Computed values

Compound	Space group	Case	Functional	Work function [eV]
VIr3	Pm-3m	(110) surface, ending in half a plane of Ir over VIr	r²SCAN	4.6